Computed values

Ca3CdC4O12 (R32) by r²SCAN+SOC => valence spin splitting 0.00 meV, conduction spin splitting 0.00 meV
CuNi6Ta (P-6m2) by r²SCAN => reflectance (450 nm) 58 %, reflectance (550 nm) 57 %, reflectance (633 nm) 63 %, reflectance (650 nm) 63 %
CaPTe3 (P21/c) by r²SCAN+rVV10 => electron density of states mass 2.7 m_e, effective density of conduction states at 300 K 1.1e+20 per cm³, distance to the next conduction band 0.00 eV, hole mass 1.1 m_e, hole density of states mass 2.9 m_e, effective density of valence states at 300 K 1.3e+20 per cm³
Zn3HgCs2F12 (C2/m) by HSE06 => theoretical band gap 0.0 eV